First-principles data

## Al1 N1 Y3 [Pm-3m]
DFT-LDA results
mean density of states in a window of roughly ±0.2 eV centred on EF: 0.377 states/eV per atom

## Ba2 Ca1 O6 Os1 [I4/m]
PBEsol+SOC results
remark: not the ground state; doubtful: the run may have ended in a false, metastable or unconverged electronic or spin state
mean density of states in a window of roughly ±0.2 eV centred on EF: 0.551 states/eV per atom
highest spin magnetic moment among all atomic sites: 0.514 μ_B
highest atom-resolved orbital moment mL in absolute value: 0.174 μ_B

## Au4 Ca1 Pt2 [I4/mmm]
r²SCAN results
mean density of states in a window of roughly ±0.2 eV centred on EF: 0.381 states/eV per atom

## Al3 Co4 Ge1 [P4/mmm], at 10 GPa
DFT-LDA results
mean density of states in a window of roughly ±0.2 eV centred on EF: 0.704 states/eV per atom
spin polarization near the Fermi level: 5.48 %
highest spin magnetic moment among all atomic sites: 0.261 μ_B

## Er1 O2 Pt1 [R-3m]
GGA-PBEsol results
remark: doubtful
mean density of states in a window of roughly ±0.2 eV centred on EF: 1.009 states/eV per atom
average Fermi velocity: 1.712 10⁵ m/s
spin polarization near the Fermi level: -64.08 %

## D1a MoNi4
WC results
mean density of states in a window of roughly ±0.2 eV centred on EF: 1.040 states/eV per atom

## Al2 Hf1 N4 V1 [R3m]
GGA-PBEsol results
mean density of states in a window of roughly ±0.2 eV centred on EF: 0.217 states/eV per atom

## Ga5 Ni1 U1 [P4/mmm]
r²SCAN results
remark: not the ground state
mean density of states in a window of roughly ±0.2 eV centred on EF: 0.549 states/eV per atom
spin polarization near the Fermi level: 21.94 %

## Cu1 Hf1 Pd1 [I4mm], -1% biaxial strain in the (110) plane
HISS results
mean density of states in a window of roughly ±0.2 eV centred on EF: 0.260 states/eV per atom
average Fermi velocity: 7.040 10⁵ m/s
E_strained − E_unstrained: 3.763 meV per atom
average in-plane stress (tensile positive): -3.877 GPa

## Ag2 Au4 Cd3 [C2/m]
HLE17 results
mean density of states in a window of roughly ±0.2 eV centred on EF: 0.286 states/eV per atom

## orthorhombic IrSi, +1.5% biaxial strain in the (001) plane
WC results
mean density of states in a window of roughly ±0.2 eV centred on EF: 0.482 states/eV per atom

## Ag1 Al4 Ni3 [P4/mmm]
HSE results
mean density of states in a window of roughly ±0.2 eV centred on EF: 0.231 states/eV per atom

## Cd4 Cu1 O5 [R3m], at 8 GPa
SOGGA results
mean density of states in a window of roughly ±0.2 eV centred on EF: 0.335 states/eV per atom
spin polarization near the Fermi level: -52.75 %
highest spin magnetic moment among all atomic sites: 0.409 μ_B

## ordered Y2Sn0.5Si0.5S [I-4m2]
MS-PBEl results
mean density of states in a window of roughly ±0.2 eV centred on EF: 0.187 states/eV per atom

## Ni2Cu3 [Immm], +2% biaxial strain in the (100) plane, other dimensions held
AM05 results
mean density of states in a window of roughly ±0.2 eV centred on EF: 1.005 states/eV per atom
highest spin magnetic moment among all atomic sites: 0.148 μ_B

## VAu2Ag6 [C2/m]
GGA-PBEsol results
remark: not the ground state
mean density of states in a window of roughly ±0.2 eV centred on EF: 0.577 states/eV per atom
spin polarization near the Fermi level: 35.72 %
highest spin magnetic moment among all atomic sites: 2.287 μ_B

## B3 Co2 [P6_3/mmc]
GGA-PBEsol results
mean density of states in a window of roughly ±0.2 eV centred on EF: 0.489 states/eV per atom

## L12-ordered CoPt3, +1% uniaxial strain along [001]
HSE results
mean density of states in a window of roughly ±0.2 eV centred on EF: 0.447 states/eV per atom
spin polarization near the Fermi level: 11.45 %
highest spin magnetic moment among all atomic sites: 2.425 μ_B
observed: unstrained CoPt3 (L1_2 ordered, Pm-3m): ordered moment = 1.64 μB (for Co, bulk, chemically ordered, polarized neutron scattering)

## Al1 Pd4 [I4/m]
r²SCAN results
mean density of states in a window of roughly ±0.2 eV centred on EF: 0.517 states/eV per atom

## Nb2MoTe6 [C2/m], -1% biaxial strain in the (100) plane
rev-vdW-DF2 results
remark: doubtful
mean density of states in a window of roughly ±0.2 eV centred on EF: 0.392 states/eV per atom

## KCaTa2O6 [Fm-3m]
r²SCAN results
mean density of states in a window of roughly ±0.2 eV centred on EF: 0.164 states/eV per atom
shear modulus (VRH average): 108.4 GPa
VRH-averaged elastic modulus E: 277.3 GPa
elastic stiffness constant C11: 440.1 GPa
elastic stiffness constant C12: 93.05 GPa
elastic stiffness constant C44: 78.41 GPa

## La2 Pd1 Rh2 Sn3 [Amm2], +1% biaxial strain in the (001) plane
GGA-PBEsol results
mean density of states in a window of roughly ±0.2 eV centred on EF: 0.662 states/eV per atom
E_strained − E_unstrained: 1.650 meV per atom
average in-plane stress (tensile positive): 1.087 GPa

## Mo1 Pt2 S4 Se2 [P-6m2]
rev-vdW-DF2 results
mean density of states in a window of roughly ±0.2 eV centred on EF: 0.472 states/eV per atom

## Sb4 Sc5 Se1 [I4/m], on the lattice of Sc5Sb4Te
WC results
mean density of states in a window of roughly ±0.2 eV centred on EF: 0.294 states/eV per atom

## Ag2 Ta1 [P6_422]
WC results
mean density of states in a window of roughly ±0.2 eV centred on EF: 0.654 states/eV per atom

## As1 S1 Y3 [P2_1/m], on the lattice of Sc3AsS
r²SCAN results
mean density of states in a window of roughly ±0.2 eV centred on EF: 0.657 states/eV per atom

## Ag4 Mg1 Sn1 [F-43m]
r²SCAN results
mean density of states in a window of roughly ±0.2 eV centred on EF: 0.161 states/eV per atom

## Ag4 Al3 Ca2 Mg1 [P-4m2], on the lattice of Ca2MgAg4Ga3
HSE results
mean density of states in a window of roughly ±0.2 eV centred on EF: 0.379 states/eV per atom

## Ba2WCuO6 [I4/mmm], +2% biaxial strain in the (001) plane
GGA-PBEsol results
mean density of states in a window of roughly ±0.2 eV centred on EF: 0.209 states/eV per atom
spin polarization near the Fermi level: -82.88 %
highest spin magnetic moment among all atomic sites: 0.615 μ_B
E_strained − E_unstrained: 1.317 meV per atom
average in-plane stress (tensile positive): 0.117 GPa

## oP10-FeB4, -1.5% biaxial strain in the (001) plane
r²SCAN results
mean density of states in a window of roughly ±0.2 eV centred on EF: 0.332 states/eV per atom
E_strained − E_unstrained: 7.260 meV per atom
average in-plane stress (tensile positive): -11.06 GPa

## Ti3Mn2Pd [P4/mmm], on the lattice of Hf3Mn2Pd
BEEF-vdW results
remark: doubtful: the average over energy may be far from the value at the Fermi level itself, and can even change the other way
mean density of states in a window of roughly ±0.2 eV centred on EF: 0.523 states/eV per atom

## N4 Ta1 Zr4 [I4/m]
SOGGA results
mean density of states in a window of roughly ±0.2 eV centred on EF: 0.308 states/eV per atom